First-principles data

diamond cubic Si, bismuth on a lattice site adjacent to the nitrogen interstitial, minimum-energy configuration at every charge state | DD-r2SCAN | lowest eigenvalue of the elastic dipole tensor in charge state 0 (positive for lattice expansion): 9.7 eV | middle principal value of the elastic dipole tensor Pij at q = 0 (positive = expands the crystal): 10.5 eV | maximum eigenvalue of the elastic dipole tensor Pij for q = 0 (positive = expansive): 22.4 eV